DFT results

[PBEsol] Zr5Ga3, (101) film, about 7 Å thick, with In for the outermost Ga: mean nearest-neighbor separation = 2.810 angstrom, vertical distance between the top and bottom atoms = 5.979 angstrom, nearest-neighbour distance from a substitution site to the rest of the slab = 2.899 angstrom